Within one-shot HSE06 on r2SCAN+rVV10 orbitals and geometries, a free-standing Hf₀.₅Zr₀.₅O₂ slab (parent phase: polar orthorhombic Pca21, orientation: (101), cation layers: 8) (polar axis: c, cation order: alternating Hf/Zr planes, biaxial strain: +1.5%, adsorbates: none) (remark: not checked against measurements; includes the effect of the field from its faces' net charge; it may have no barrier to the lower form; only metastable) is found to have a surface excess energy per unit area, averaged over both sides and referenced to the equally strained crystal of 1.701 J m-2 and a relative energy (unstrained monoclinic P21/c bulk taken as zero) of 586.4 meV per cation.
a free-standing HfO₂ slab (parent phase: polar orthorhombic Pca21, orientation: (001), cation layers: 6) (biaxially strained by -3%, bare surfaces, polar axis [001], surface polarity assigned as cut) was studied in r2SCAN on r2SCAN+rVV10 geometries (remark: not checked against measurements; the film left that phase as it relaxed, and what it became depends on the search), where its surface excess energy per unit area, averaged over both sides and referenced to the equally strained crystal equals 1.557 J m-2, its relative energy (unstrained monoclinic P21/c bulk taken as zero) equals 576.2 meV per cation and its vacuum-level shift on going from the negatively to the positively polarised face equals -0.01 eV.